LDA predicts that a chlorine dopant on a tellurium site in 2H-Te$_{2}$W (1 of 16 replaced) has a calculated widest gap near the Fermi level of 0.214 eV and a calculated gap between filled and empty levels of 0.000 eV. Experiment gives Te2W (1T', 6-layer polytype) a band gap of 0.06 eV (quantum spin Hall monolayer on bilayer graphene/6H-SiC, ARPES).